DFT results

With DFT (r2SCAN), we obtain for ZrPtSr2O6 (Fm-3m, no. 225) a bulk modulus of 181 GPa.
With DFT (r2SCAN), we obtain for Zr2MgF10 (C2/c, no. 15) a mean Bader basin volume V_Bader of Mg of 4.8 Å^3, a mean Bader basin volume V_Bader of Zr of 9.7 Å^3 and a mean Bader basin volume V_Bader of F of 14.8 Å^3.
With DFT (r2SCAN), we obtain for IrCo3Zr2 (R-3m, no. 166) a smallest cobalt–cobalt separation d_min of 2.41 angstrom, a first-neighbor distance r(Co–Ir) of 2.61 angstrom and a first-neighbor distance r(Zr–Co) of 2.85 angstrom.
With r2SCAN+rVV10, we obtain for ordered Mg0.5Zn0.5Br2 (C2/m, no. 12) an average QTAIM charge of Mg of 1.71 e, an average QTAIM charge of Zn of 1.09 e and an average QTAIM charge of Br of -0.70 e.
With r2SCAN+rVV10, we obtain for C6H16F4N2Si (P21, no. 4) a computed band gap of 7.13 eV.
Calculations on Rb2BaNpTe4 (P2/m) with r2SCAN+rVV10 yield an average QTAIM charge of Rb of 0.78 e, an average QTAIM charge of Ba of 1.38 e, an average QTAIM charge of Np of 1.76 e and an average QTAIM charge of Te of -1.18 e.
With r2SCAN+rVV10, we obtain for C14H14Mn2NO8P (P-1, no. 2) an E_above_hull of 367 meV/atom, an energy of cohesion of 4.90 eV/atom and a crystallographic density D_x of 1.76 g/cm3.
Calculations on ScCaP (I4/mmm, no. 139) with DFT (r2SCAN) yield a cell volume per atom of 22.4 Å³ per atom.
With r2SCAN+U+rVV10, we obtain for CuCrN4H12O4 (C2/c, no. 15) an E_above_hull of 97 meV/atom and a crystallographic density D_x of 2.26 g/cm3.
With DFT (r2SCAN), we obtain for CuZnGa2 (P21/m) a shear elastic modulus of 17.5 GPa, an elastic modulus of 49.2 GPa, a Poisson's ratio ν of 0.41, a crystallographic density D_x of 7.28 g/cm3, an incompressibility K of 88.0 GPa and a universal elastic anisotropy index of 23.
Calculations on Cs2TeI2Cl4 (I4/mmm, no. 139) with DFT (r2SCAN) yield a r2SCAN band gap before spin-orbit correction of 1.85 eV.
With DFT (r2SCAN), we obtain for SrMgAl (Imm2) a magnitude of e²qQ/h at the Al site of 3.43 MHz and a maximum aluminum nuclear quadrupole resonance (NQR) frequency of 1.00 MHz.